Pb2HfNbO6 (I4mm)
functional: LDA
density of states N(E) averaged over approximately E$_F$ ± 0.2 eV: 0.434 states/eV per atom

Pt$_2$Se$_3$ (R-3m), -1% biaxial strain parallel to (0001)
functional: r²SCAN+D3(BJ)
density of states N(E) averaged over approximately E$_F$ ± 0.2 eV: 0.237 states/eV per atom
strain energy per atom: 2.439 meV atom⁻¹
direction-averaged in-plane stress σ$_{ip}$ (positive for tension): -1.943 GPa

Cr2PdS6 (P-31m), at 2 GPa
functional: r²SCAN
density of states N(E) averaged over approximately E$_F$ ± 0.2 eV: 0.415 states/eV per atom
spin polarization near the Fermi level: 62.50 %
maximum atom-resolved spin moment: 2.415 μ_B

L21 VFe$_2$Al, -1% biaxial strain parallel to (001)
functional: AM05
density of states N(E) averaged over approximately E$_F$ ± 0.2 eV: 0.118 states/eV per atom

ZrSn$_2$ (P6$_4$22)
functional: LDA
density of states N(E) averaged over approximately E$_F$ ± 0.2 eV: 0.442 states/eV per atom

Fe$_5$PtPdNi$_3$ (Amm2)
functional: HSE06
density of states N(E) averaged over approximately E$_F$ ± 0.2 eV: 0.356 states/eV per atom
spin polarization near the Fermi level: -43.01 %
maximum atom-resolved spin moment: 3.362 μ_B

KHgBr$_3$ (Pm-3m)
functional: LDA+SOC
density of states N(E) averaged over approximately E$_F$ ± 0.2 eV: 0.191 states/eV per atom

Sc$_4$BSb$_2$ (I4/mmm), -3% biaxial strain parallel to (100)
functional: LDA
density of states N(E) averaged over approximately E$_F$ ± 0.2 eV: 0.652 states/eV per atom

Nb3Co3GeSi2 (P-6)
functional: r²SCAN
density of states N(E) averaged over approximately E$_F$ ± 0.2 eV: 0.637 states/eV per atom
spin polarization near the Fermi level: 14.88 %
maximum atom-resolved spin moment: 0.714 μ_B

lithium thioantimonate (Li$_3$SbS$_4$) (I4/mmm)
functional: r²SCAN+D4
remark: doubtful: the average over energy may be far from the value at the Fermi level itself, and can even change the other way
density of states N(E) averaged over approximately E$_F$ ± 0.2 eV: 0.476 states/eV per atom

AuAgO2 (R-3m), on the lattice of ScAgO2
functional: r²SCAN
density of states N(E) averaged over approximately E$_F$ ± 0.2 eV: 0.743 states/eV per atom
mean magnitude of the group velocity on the Fermi surface: 2.304 10⁵ m/s

Mn$_2$IrRu$_2$PtAl$_2$ (P-4m2), lattice fixed to that of Mn$_2$IrCo$_2$PtAl$_2$
functional: HSEsol
density of states N(E) averaged over approximately E$_F$ ± 0.2 eV: 0.474 states/eV per atom
spin polarization near the Fermi level: 72.45 %
maximum atom-resolved spin moment: 3.868 μ_B

PtNi$_2$CuTi$_4$ (P4mm)
functional: LDA
density of states N(E) averaged over approximately E$_F$ ± 0.2 eV: 1.335 states/eV per atom

layered perovskite distrontium ruthenate, at 10 GPa
functional: GGA-PBEsol
density of states N(E) averaged over approximately E$_F$ ± 0.2 eV: 0.434 states/eV per atom

Tl$_4$Bi$_3$Sb (I4/mmm)
functional: HSE06
density of states N(E) averaged over approximately E$_F$ ± 0.2 eV: 0.455 states/eV per atom

Zr$_3$NbAl$_2$C$_2$ (P3m1)
functional: r²SCAN
density of states N(E) averaged over approximately E$_F$ ± 0.2 eV: 0.365 states/eV per atom
Voigt–Reuss–Hill shear modulus: 101.7 GPa
E$_{VRH}$: 246.4 GPa
elastic modulus C$_{11}$: 276.7 GPa
elastic modulus C$_{12}$: 65.65 GPa
elastic modulus C$_{13}$: 87.46 GPa

Co$_3$Cu$_3$Al$_2$ (Amm2), +1.5% biaxial strain parallel to (001)
functional: WC
density of states N(E) averaged over approximately E$_F$ ± 0.2 eV: 0.915 states/eV per atom
spin polarization near the Fermi level: -51.88 %
maximum atom-resolved spin moment: 0.975 μ_B

Co$_3$Pt$_3$Cu (Cm)
functional: r²SCAN
density of states N(E) averaged over approximately E$_F$ ± 0.2 eV: 0.728 states/eV per atom
spin polarization near the Fermi level: -59.01 %
maximum atom-resolved spin moment: 2.141 μ_B

Fe$_2$PtPd (Pmmm)
functional: rSCAN
density of states N(E) averaged over approximately E$_F$ ± 0.2 eV: 0.579 states/eV per atom
mean magnitude of the group velocity on the Fermi surface: 5.035 10⁵ m/s
spin polarization near the Fermi level: -59.74 %
maximum atom-resolved spin moment: 3.334 μ_B

TiMoReSe$_6$ (Cm), -3.6% biaxial strain in (010), no Poisson relaxation
functional: r²SCAN+rVV10
density of states N(E) averaged over approximately E$_F$ ± 0.2 eV: 0.235 states/eV per atom
strain energy per atom: 23.85 meV atom⁻¹
direction-averaged in-plane stress σ$_{ip}$ (positive for tension): -5.430 GPa

AgPtCu$_2$ (P2/c), +2% biaxial strain parallel to (001)
functional: LDA
density of states N(E) averaged over approximately E$_F$ ± 0.2 eV: 0.393 states/eV per atom

In (I4/mmm)
functional: r²SCAN
density of states N(E) averaged over approximately E$_F$ ± 0.2 eV: 0.430 states/eV per atom
mean magnitude of the group velocity on the Fermi surface: 15.70 10⁵ m/s

NiPtAgCuTi4 (Pmm2)
functional: GGA-PBEsol
density of states N(E) averaged over approximately E$_F$ ± 0.2 eV: 1.130 states/eV per atom
spin polarization near the Fermi level: 0.69 %
maximum atom-resolved spin moment: 0.177 μ_B

CrAl$_3$ (I4/mmm), +2% uniaxial strain parallel to [001]
functional: GGA-PBEsol
remark: not the ground state
density of states N(E) averaged over approximately E$_F$ ± 0.2 eV: 0.451 states/eV per atom
spin polarization near the Fermi level: 14.30 %
maximum atom-resolved spin moment: 2.108 μ_B
magneto-crystalline anisotropy energy per atom (positive values indicate an easy axis): 0.009 meV atom⁻¹
magnetocrystalline anisotropy energy density (positive for an easy axis): 0.095 MJ/m³
element-resolved orbital moment for the most magnetic element: -0.006 μ_B